Simulation summary

Sb6Al2N7P (Cm) was studied in PET-OMat-S (machine-learned potential), where its incompressibility equals 65 GPa.
2H-Si<sub>0.5</sub>Ge<sub>0.5</sub> was studied in r2SCAN, where its incompressibility equals 86 GPa.
Within PBEsol, ordered Mg<sub>0.5</sub>Zn<sub>0.5</sub>GeO<sub>3</sub> (R3, no. 146) (with the lattice vectors of MgZnSn<sub>2</sub>O<sub>6</sub>) is found to have an incompressibility of 26 GPa.
Within PBEsol, ordered In<sub>0.5</sub>Ga<sub>0.5</sub>P (R3m, no. 160) (with the lattice vectors of InGaAs<sub>2</sub>) is found to have an incompressibility of 41 GPa.
GaAlNAs (Pmc2<sub>1</sub>, no. 26) was studied in MACE-MPA-0 (machine-learned potential) (remark: doubtful: it relaxed to a cell whose proportions differ from the given one's by over 8%), where its incompressibility equals 88 GPa.
MnFePtPd (P4mm) was studied in MACE-MPA-0 (machine-learned potential) (remark: not the ground state), where its incompressibility equals 170 GPa.
Within SevenNet-l3i5 (machine-learned potential), CdSnO<sub>3</sub> (R32, no. 155) is found to have an incompressibility of 138 GPa. Experiment gives CdSnO3 (phase not stated) a bulk modulus of 185 GPa.
Within Stillinger-Weber (force field), ordered HgS<sub>0.6</sub>Se<sub>0.4</sub> (R3m, no. 160) is found to have an incompressibility of 61 GPa.
ordered W<sub>0.75</sub>Mo<sub>0.25</sub>O<sub>3</sub> (P4/mmm, no. 123) was studied in PBEsol, where its incompressibility equals 241 GPa.
Within SevenNet-0 (machine-learned potential), B1 AgCl is found to have an incompressibility of 40 GPa. Experimentally, it has a bulk modulus of 44.1 GPa (298 K, adiabatic).
Sc6InN7 (R-3m) was studied in SevenNet-0 (machine-learned potential), where its incompressibility equals 174 GPa.
NbTa<sub>2</sub>CN<sub>2</sub> (P-6m2, no. 187) was studied in PET-OMAD-S (machine-learned potential), where its incompressibility equals 295 GPa.